Cd₂AgPd (Fm3̄m) was studied in PBEsol, where its magnetic moment equals 0.0 μ_B/atom. magnesium tungsten oxide (Cmcm) was studied in r2SCAN, where its magnetic moment equals 0.0 μ_B/atom. Within r2SCAN, Sn₂GaRbO₆ (C2/m) is found to have a magnetic moment of 0.0 μ_B/atom. Within r2SCAN, PtPd₂Li₃ (R3̄c) is found to have a magnetic moment of 0.0 μ_B/atom. Within r2SCAN+rVV10, Pb3HfSiS7 (P63) is found to have a magnetic moment of 0.0 μ_B/atom. PtScP (Pnma) was studied in r2SCAN+rVV10, where its magnetic moment equals 0.0 μ_B/atom. Ti₁₁Li₄B₆O₁₂ (P321) was studied in r2SCAN (remark: the magnetic order is undecided), where its magnetic moment equals 0.0 μ_B/atom. Within r2SCAN, Au2BeGaPb (P4/nmm) is found to have a magnetic moment of 0.0 μ_B/atom. Within r2SCAN, PtCuLiO₂ (Cmcm) is found to have a magnetic moment of 0.0 μ_B/atom. GaMg₂BiTe₂ (P6₃/mmc) was studied in optB86b-vdW, where its magnetic moment equals 0.0 μ_B/atom. Within optB86b-vdW, stannous oxide (Iba2) is found to have a magnetic moment of 0.0 μ_B/atom. Within r2SCAN, NiCoSi₄ (P4/mmm) is found to have a magnetic moment of 0.0 μ_B/atom.